First-principles data

Task: estimate the DFT-PBEsol result for AgIr$_{2}$Rh$_{3}$ (space group P3m1) (+1.5% [0001] uniaxial strain, lateral dimensions fixed).
Answer: density of states within about 0.2 eV of the Fermi level 1.256 states/eV per atom, energy relative to the unstrained cell 3.903 meV/atom and uniaxial stress, positive in tension 5.875 GPa

Q: What does DFT-r2SCAN give for GeSe$_{3}$Sn$_{3}$Te (space group Imma) (ordered Imma structure with 50% unlike-atom pairs)?
A: The volume is 27.2 Å³ per atom.

Task: estimate the DFT-r2SCAN result for LaRu4Sb12 (space group Im-3) (-0.75% uniaxial strain along [001]).
Answer: density 8.219 g/cm³, mean distance to the nearest neighbour 2.672 Å, shortest distance from La to its first shell of neighbours 3.486 Å, longest distance from La to its first shell of neighbours 3.518 Å and mean transverse strain 0.153 %

Task: estimate the TM result for Ni$_{2}$Se$_{6}$Te (space group P-31m) (remark: doubtful: it relaxed to a cell whose proportions differ from the given one's by over 8%).
Answer: density of states within about 0.2 eV of the Fermi level 0.427 states/eV per atom